Simulation summary

| Formula | Space group | System | Functional | Remark | Result |
|---|---|---|---|---|---|
| NbO-type MoN | - | - | rev-vdW-DF2 | - | DOS near E_F (about ±0.4 eV) 0.378 states/eV per atom |
| orthorhombic W2TiMoS8 | Pmm2, no. 25 | - | DFT (LDA) | - | DOS near E_F (about ±0.4 eV) 0.294 states/eV per atom |
| monoclinic Ti16Nb4C15N | Cm, no. 8 | - | AM05 | - | DOS near E_F (about ±0.4 eV) 0.387 states/eV per atom |
| tetragonal La2Ga2Sn | P4/mbm, no. 127 | - | DFT-PBEsol | - | DOS near E_F (about ±0.4 eV) 0.618 states/eV per atom |
| Hf4CrN3 | P63/mmc | C substituting for N (site 2 of 2), 16.7% C | DFT (r2SCAN) | - | DOS near E_F (about ±0.4 eV) 0.334 states/eV per atom; spin polarization near the Fermi level 27.91 %; maximum local spin moment 2.973 μ_B |
| rhombohedral In3Al4P4Sb3 | R3m, no. 160 | - | DFT (LDA) | - | DOS near E_F (about ±0.4 eV) 0.144 states/eV per atom |
| tetragonal Ag4CuIn | P4/mmm, no. 123 | Pd_Ag defect (13-fold site), 1 in 16 | DFT (r2SCAN) | - | DOS near E_F (about ±0.4 eV) 0.295 states/eV per atom |
| trigonal Mo7RuN8 | P3m1, no. 156 | - | DFT (r2SCAN) | - | DOS near E_F (about ±0.4 eV) 0.355 states/eV per atom |
| Ti3Fe4Ga | P4/mmm | - | SOGGA11 | doubtful | DOS near E_F (about ±0.4 eV) 0.746 states/eV per atom |
| trigonal WAlN2 | P3m1, no. 156 | W_Al^{0} defect (site 1 of 2), 32-atom cell | r2SCAN+SOC | - | DOS near E_F (about ±0.4 eV) 0.219 states/eV per atom |
| cubic La3CrO | Pm-3m, no. 221 | - | DFT (r2SCAN) | - | DOS near E_F (about ±0.4 eV) 0.939 states/eV per atom; spin polarization near the Fermi level 5.37 %; modulus of rigidity (Hill average) 23.16 GPa; Young's modulus E in the Hill approximation 61.60 GPa; elastic constant C11 95.23 GPa; elastic constant C12 42.80 GPa |
| Cu2ZnGeS2Te2 | Fmm2 | neutral Zn-on-Ge antisite, 32-atom cell | SOGGA | - | DOS near E_F (about ±0.4 eV) 0.271 states/eV per atom |
| monoclinic HfZrCoSi2 | C2/m, no. 12 | - | mBEEF | - | DOS near E_F (about ±0.4 eV) 0.583 states/eV per atom |
| triclinic Sn5TeSe5 | P-1, no. 2 | - | optPBE-vdW | - | DOS near E_F (about ±0.4 eV) 0.441 states/eV per atom |
| tetragonal TiMn3Ir2Al2 | P-4m2, no. 115 | W_Ti defect, 1 in 4 | DFT (r2SCAN) | doubtful | DOS near E_F (about ±0.4 eV) 0.705 states/eV per atom; spin polarization near the Fermi level -42.07 %; net spin magnetic moment per cell 37.03 μ_B; maximum local spin moment 3.463 μ_B |
| trigonal NbSnPtS6 | P3m1, no. 156 | Al_Pt defect, 1 in 4 | r2SCAN+rVV10 | - | DOS near E_F (about ±0.4 eV) 0.411 states/eV per atom |
| rhombohedral Ta5Ga2C3 | R-3m, no. 166 | - | DFT-PBEsol | - | DOS near E_F (about ±0.4 eV) 0.277 states/eV per atom |
| trigonal GaAl3N3As | P3m1, no. 156 | Va_As^{0} defect, 32-atom cell | DFT-PBEsol | - | DOS near E_F (about ±0.4 eV) 0.133 states/eV per atom |
| trigonal ZrRh3Zn2 | P-3m1, no. 164 | Zn_Zr^{0} defect, 36-atom cell | DFT-PBEsol | - | DOS near E_F (about ±0.4 eV) 0.404 states/eV per atom |
| Ti2FePd9 | P4/mmm | Nb substituting for Ti, 1 in 8 | DFT-PBEsol | - | DOS near E_F (about ±0.4 eV) 0.606 states/eV per atom; spin polarization near the Fermi level -30.75 %; net spin magnetic moment per cell 18.02 μ_B; maximum local spin moment 3.436 μ_B |
| tetragonal Ag2InSnTe4 | I-42m, no. 121 | - | DFT-PBEsol | - | DOS near E_F (about ±0.4 eV) 0.275 states/eV per atom |
| MnFePd2Ni4 | P4/mmm | under +0.5% of biaxial strain in the (001) plane | DFT (LDA) | - | DOS near E_F (about ±0.4 eV) 0.911 states/eV per atom; maximum local spin moment 3.249 μ_B |
| tetragonal TiTaAl4 | I-4m2, no. 119 | Va_Al^{0} defect (next to 8 Al and 4 Ta), 24-atom cell | hybrid DFT (HSE06) | - | DOS near E_F (about ±0.4 eV) 0.361 states/eV per atom |
| Ba2Pt3PdGe4 | P-4m2 | - | revTPSS | - | DOS near E_F (about ±0.4 eV) 0.547 states/eV per atom |